Computed values

Q: What does HSE06-D3(BJ)//r2SCAN+rVV10 give for the reaction Cl* → Cl(g) (desorption of a radical) at a surface Ga atom on otherwise unpassivated GaSb(110) surface (adjacent to a bare antimony site, in-plane cell area 1.58 nm²) (remark: not checked against measurements; its electronic state is in doubt)?
A: The energy cost of desorption is 2.79 eV.

Q: What does r2SCAN+rVV10 give for the reaction C2H5* → C2H5(g) (desorption of a radical) at a surface N atom on H-passivated AlN(000-1), except at the reaction site (θ_H = 0.75 ML, neighbouring N site occupied by H, cell area 1.00 nm²) (remark: not checked against measurements)?
A: The energy cost of desorption is 3.49 eV.